DFT results

YAlO3 (Pnma) / PBE+D3 / stiffness matrix element C33 363 GPa / stiffness matrix element C44 136 GPa / stiffness matrix element C66 159 GPa